Computed values

Calculations on Rh in #225 (at the r2SCAN equilibrium geometry) with HSE yield a ρ₀ × λ, isotropic constant electron mean free path of 3.58 ×10⁻¹⁶ Ω m².

Calculations on the reaction Si-O + H2S → Si-SH + H-O of one molecule with one Si-O bond in glassy SiO₂ (for one 1.64 Å Si–O bond chosen for its low-energy transition state, attacked Si coordinated by 4 O, leaving O by 2 Si, Si–O–Si angle 128°) with r2SCAN+rVV10 (remark: barely checked against measurements; a learned potential made the glass; probably about 0.2 eV too low, to judge by coupled cluster on molecules) yield an E(TS) − E(free molecule) − E(empty glass) of 1.00 eV and a reaction barrier measured from the molecule's most stable state beside the bond of 1.41 eV.

Calculations on one impact of a neutral 6.8 eV Xe atom on adsorbate-free Pt(111) (incidence angle 30° from the surface normal, impact parameters 1.91 and 0.58 Å to two top-layer Pt atoms, slab at 0 K, depth measured from the topmost host atom, positive inward) with r2SCAN molecular dynamics (remark: one trajectory, not a mean) yield a ΔPE at 1.3 fs of -0.06 eV, a ΔPE at 24 fs of -0.11 eV, a ΔPE at 44.4 fs of -0.11 eV, a ΔPE at 64.9 fs of 0.20 eV, a ΔPE at 86.6 fs of 1.66 eV and a ΔPE at 119.7 fs of 3.64 eV.

With GGA-PBEsol, we obtain for w-GaN:Sb with Sb at 16.7% of cation sites (zero external stress, random alloy modelled by one Ga₄₀Sb₈N₄₈ SQS) (remark: the same calculation in r2SCAN+rVV10 missed its lab check; the gap is narrow, which makes responses unsure) an electronic dielectric constant in the basal plane of 9.74 and an electronic dielectric constant along [0001] of 11.28.

Calculations on a Ga atom (bonded to 5 O; 3.52 Å from the defect) at interstitial H (charge +1; as a hydroxyl; nearest metals Ga at 2.5 Å, Ga at 2.5 Å, In at 2.6 Å, Ga at 2.9 Å and Ga at 3.3 Å) in amorphous In-Ga-Zn-O (In:Ga:Zn = 1:2:1) with r²SCAN (remark: such values missed their lab check; a learned potential made the glass; the sign means little, as η is near 1) yield a quadrupole interaction constant C_Q of the ⁷¹Ga nucleus of -9.9 MHz and a quadrupolar asymmetry parameter ηQ of 0.93.

With PBEsol + Boltzmann transport with a constant mean free path, we obtain for Hf₄NiP in #124 (at the r2SCAN equilibrium geometry) (remark: the same calculation in r2SCAN missed its lab check; a component's sign depends on the scattering that is assumed) an ordinary RH (B ∥ a, B → 0, 295 K) of 2.12 ×10⁻¹⁰ m³/C, an ordinary weak-field Hall coefficient at 295 K with the field along the c axis (negative for electron-like carriers) of -0.408 ×10⁻¹⁰ m³/C and a direction-averaged ordinary low-field Hall coefficient RH at 295 K (negative for electrons) of 1.27 ×10⁻¹⁰ m³/C.

With harmonic transition-state theory on RPBE//rev-vdW-DF2, we obtain for the reaction Si3H8* → SiH3SiH2* + SiH3* on Si-terminated tetragonal MoSi2(112) precovered with 12.1 O per nm² (1.24 nm² cell) (remark: the surface itself rearranges; the layer has a lower arrangement that the search missed; may include a further rebuilding of the surface; a lower path, on which other bonds change too, may exist; only an estimate, as no saddle converged; the reactant is unbound in this method, so this means little) a log10 of the forward rate constant in s⁻¹ at 200 °C of -3.3, a log10 of the forward rate constant in s⁻¹ at 300 °C of -0.6 and a log10 of the forward rate constant in s⁻¹ at 400 °C of 1.3.

With optB88-vdW//rev-vdW-DF2, we obtain for the reaction NH₃* + Cl* → NH₂* + HCl* on the Al/Ni-terminated NiAl(110) surface (remark: not checked against measurements) a reaction energy with each species adsorbed separately of 1.17 eV.

With rev-vdW-DF2//r2SCAN+rVV10, we obtain for the reaction MoCl5 → MoCl4* + Cl* at a full inhibitor layer of butylphosphonic acid (bound by BuPO3H2 + OH* → PC4H10O3* + H2O; 3.4 per nm²), less one molecule per cell, on amorphous TiO₂ with 4.1×10¹⁴ OH/cm² (lateral cell area: 1.46 nm²) (remark: not checked against measurements; from a constrained structure, not a true saddle; one patch of a glass that a learned potential made; the reference layer relaxed to a lower form) a transition-state energy referenced to the reactants at infinite separation of 0.25 eV, an energy barrier with respect to the adsorbed state of 1.33 eV and a shift of the transition-state energy by the inhibitor, inhibited less uninhibited surface, each at its best site of 1.36 eV.

Calculations on a Hf atom (bonded to 7 O at 2.01 to 2.81 Å; 3.1 Å into the monoclinic HfO2(010) from the electrode's outer plane) in a stack of monoclinic HfO2(010) between TiN(001) electrodes with 7.5 more O per nm² with r2SCAN ΔSCF (remark: atoms' shifts narrowly missed their lab check; one small model of the interface; the shift's zero is unsure by a few tenths of an eV; the frozen core made Hf's shifts 21% too large in test molecules) yield a Hf 4f BE shift (reference: mean peak position in monoclinic HfO₂(010), 3–5.5 Å from the metal) of -0.07 eV.

Calculations on an In atom (bonded to 4 O; to 5 O without the defect; 3.81 Å from the defect) at an O vacancy holding two H (charge 0; as two H on metals; the missing O was bonded to 2 Ga and 1 Zn; nearest metals Zn at 1.8 Å, Ga at 2.0 Å, Ga at 2.2 Å, In at 3.6 Å and Zn at 3.7 Å) in InGaZnO₄ (amorphous, quench rate = 270 K/ps) with LAK on r2SCAN geometries (remark: such values missed their lab check, which had only other elements; a learned potential made the glass; includes a lasting rearrangement of the glass) yield a QCC C_Q for In-115 of -307 MHz.

Calculations on an In atom (bonded to 5 O at 2.09 to 2.24 Å) in amorphous In-Ga-Zn-O (In:Ga:Zn = 4:2:3) (undefected host, quenched structure no. 5) with r²SCAN (remark: such values missed their lab check, which had only other elements; a learned potential made the glass) yield a QCC C_Q for In-115 of 162 MHz and a quadrupolar asymmetry parameter ηQ of 0.73.

Calculations on a free-standing (100) film of 6 cation layers cut from polar orthorhombic (Pca21) HfO2 (polar axis c, at +3% biaxial strain, bare) with r2SCAN+rVV10 (remark: not checked against measurements; it may have no barrier to the lower form; only metastable) yield a surface stress f along the 5.17 Å cell axis (f > 0 for tension) of -3.46 N/m, an in-plane surface stress normal to the 5.17 Å lattice vector (positive = tensile) of -3.93 N/m and a magnitude of the surface shear stress along the 5.17 Å cell edge of 3.85 N/m.

Calculations on the gas-phase reaction Ru(PhEt)(cod) → Ru(cod) + PhEt (PhEt: ethylbenzene, cod: 1,5-cyclooctadiene) with a collision-limit estimate on ωB97M(2)//PBE0-D3(BJ) (remark: not checked against measurements; far from the other functionals) yield a maximum possible log10 k∞ at 200 °C, k∞ in s⁻¹ of -13.6, a maximum possible log10 k∞ at 300 °C, k∞ in s⁻¹ of -7.7 and a maximum possible log10 k∞ at 400 °C, k∞ in s⁻¹ of -3.6.

Calculations on monoclinic ZrO₂ of space group P21/c doped with Sc at a 3.12% cation-site fraction and Cl at a 1.56% anion-site fraction (zero external stress, random alloy modelled by one Zr₃₁ScO₆₃Cl SQS) with HSE yield a mean static relative permittivity at constant strain of 19.7, a lowest principal static κ at fixed strain of 16.5, an intermediate principal value of the clamped static dielectric tensor of 20.6 and a largest principal static dielectric constant at fixed strain of 22.0.

Calculations on the gas-phase ion-pair formation e⁻ + Ru(EtCp)Et(CO)2 → RuEt(CO)2⁺ + EtCp⁻ + e⁻ with r2SCAN-D4//ωB97X-D3(BJ) (remark: not checked against measurements) yield a thermodynamic energy threshold E_thr at 0 K of 9.09 eV.

With r2SCAN with HSE06 band edges, we obtain for Ag on Si's site in α-Si3N4 in P31c (on the 6c site with 4 N neighbours at a mean 1.74 Å, in the growth that favours it most, with chemical potentials relative to the elements of 0 eV for Ag and -1.6 eV for Si) (remark: not converged with the cell's size; an unsure finite-size correction; not checked against measurements) an E_f(q = -3, EF = E_VBM) of 16.48 eV.

With rev-vdW-DF2, we obtain for an ordered monolayer of the thiol C10H5F17S (R-SH → RS* + ½ H2, R = 1H,1H,2H,2H-perfluorodecyl) on adsorbate-free W(110) surface (coverage 2.83 molecules nm⁻², 1 per surface cell) (remark: this kind of calculation missed its lab check; such tilts were far too large) a cant angle of the chains from the surface normal of 45 deg.

With rev-vdW-DF2//r2SCAN+rVV10, we obtain for the reaction BuSH → SBu* + H* (by S-H scission, on the surface's metal atoms; BuSH = butanethiol) on bare TiN(100) slab (lateral cell area: 1.16 nm²) (remark: not checked against measurements) an E(adsorbed products) − E(separated reactants) of -1.02 eV.

With r²SCAN, we obtain for Cl_O-F_O in monoclinic ZrO₂ in #14 (ground-state configuration in each charge state) (remark: not checked against measurements) a (0/+) CTL above the VBM of 4.05 eV, a pressure coefficient of ε(+1/0) − EV of 13 meV/GPa and a d[EC − ε(+1/0)]/dP of -12 meV/GPa.

Calculations on the reaction [C8H17S]* + Mo(CO)6 → [C8H17S]Mo(CO)5* + CO at a full inhibitor layer of 1-octanethiol (bound by OctSH + OH* → C8H17S* + H2O; 4.5 per nm²), less one molecule per cell, on amorphous Al₂O₃ with 7.2×10¹⁴ OH/cm² (lateral cell area: 1.11 nm²) with ωB97M-V//r2SCAN+rVV10 (remark: not checked against measurements; an unconfirmed saddle; one patch of a glass that a learned potential made; the slab has a lower form) yield a transition-state energy referenced to the reactants at infinite separation of 2.18 eV and an energy barrier with respect to the adsorbed state of 2.66 eV.

With HSE06 on r2SCAN geometries, we obtain for an O atom (bonded to 2 In, 1 Ga and 1 Zn at 1.84 to 2.35 Å) in amorphous In-Ga-Zn-O (In:Ga:Zn = 1:1:2) (undefected host, quenched structure no. 3) (remark: such values missed their lab check; a learned potential made the glass) an electric quadrupole coupling constant C_Q of the O-17 nucleus of -2.95 MHz.

Calculations on AsH3 adsorbed on hydroxylated wurtzite ZnO(10-10), with 3.0 terminal OH, 3.0 bridging OH and 3.0 H2O per nm² (coverage 0.75 per nm², intact) with r2SCAN+rVV10 (remark: not checked against measurements) yield an adsorption energy (negative if bound) of -0.34 eV.

With HSE, we obtain for a regular O atom near the interface of Al2O3 on cation-terminated In0.5Ga0.5As(001) (0.6 Å into the amorphous Al2O3 from interface 2, the lower cation-terminated (001) face of In0.5Ga0.5As against Al2O3, total charge +1, reaction: H in a bond of the channel → H on the interface's O) (remark: one path at one site in one model; the bonds that change differ from those named; not checked against measurements) an activation energy of the forward reaction of 0.66 eV, a backward barrier of 1.29 eV and an energy difference between final and initial states, E_f − Ei of -0.64 eV.

Calculations on [Ir(OH)₄(H₂O)₂] = [Ir(OH)₅(H₂O)]⁻ + H⁺ in aqueous solution with LC-ωPBE-D3(BJ)/SMD//B3LYP-D4 with no outer waters and a literature proton hydration energy (remark: the same calculation in ωB97M-V/SMD missed its lab check; the method's mean absolute error on like measurements is 4.1 log units) yield an acidity constant pK_a at 25 °C of 6.6.

Calculations on the etch step CHF3(g) → CHF2 (on 1 O) + F (on 2 In) (CHF3 breaking its C-F bond) on clean bixbyite-type In₂O₃(111) (periodic slab with a lateral area of 1.78 nm²) with rev-vdW-DF2//r2SCAN+rVV10 (remark: not checked against measurements) yield an adsorption energy E_ads before reaction (negative = exothermic) of -0.46 eV and a reaction energy from separated reactants to product of -1.93 eV.

With r2SCAN-D4/SMD//B3LYP-D4, we obtain for the HF-aided reaction of Si(OH)₃-NH₂ (SiN cluster model) with liquid water to break the Si-N bond (explicit solvation by 3 further H2O, 1 mol dm⁻³ etchant, associative mechanism as an alternative to the lowest route found) (remark: this method missed its lab check; ωB97M-V's Si-N barriers are far below those from measured etch rates) an activation free energy at 25 °C (largest rise from the reactants or any earlier minimum) of 48.9 kJ mol⁻¹.

Calculations on the gas-phase electron–GaH(OH) collision process yielding the Ga(OH)⁺ fragment ion, a neutral H atom and 2 free electrons with CCSD(T)//ωB97X-D3(BJ) (remark: not checked against measurements) yield a thermodynamic energy threshold E_thr at 0 K of 10.68 eV.

Calculations on the reaction Mg (adatom) + Ga (top layer) → Mg (top layer) + Ga (adatom) (an adatom's exchange into the top layer) on clean GaSb(110) (1.58 nm² cell) with rev-vdW-DF2//r2SCAN+rVV10 (remark: not checked against measurements) yield a reaction energy of 0.14 eV and a reaction energy for forming the product at the most favorable site found of 0.03 eV.

Calculations on the reaction HfI4 → HfI3* + I* at a full inhibitor layer of butanethiol (bound by BuSH → C4H9S* + ½ H2; 5.7 per nm²), less one molecule per cell, on Ru(0001) (clean surface) (1.57 nm² slab cell, gas phase at 10 Pa) with transition-state theory on rev-vdW-DF2//r2SCAN+rVV10 (remark: not checked against measurements; from a constrained structure, not a true saddle; the final products' energy is unknown; the top may be a constrained point on the way into the layer; with estimated vibrations) yield a log10 of net reaction events per site per second at 150 °C, disregarding competing reactions of -31.3, a log10 of net reaction events per site per second at 250 °C, disregarding competing reactions of -25.6 and a log10 of net reaction events per site per second at 350 °C, disregarding competing reactions of -21.7.

With scalar-relativistic r2SCAN, we obtain for an isolated system of one neutral fluorine atom and one neutral rhenium atom (lowest-energy state found, ratio of the interatomic potential to the unscreened nuclear repulsion) (remark: not checked against measurements) a screening function φ(0.2 Å) of 0.216, a screening function φ(0.25 Å) of 0.166, a screening function φ(0.3 Å) of 0.129, a screening function φ(0.35 Å) of 0.0996, a screening function φ(0.4 Å) of 0.0784 and a screening function φ(0.45 Å) of 0.0628.

With ωB97X-D3(BJ), we obtain for gaseous MnCl(CO) (name: carbonylchloromanganese) a R_Mn–Cl of 2.195 Å, a R_Mn–C of 1.925 Å and a C-Mn-Cl bond angle of 180 deg.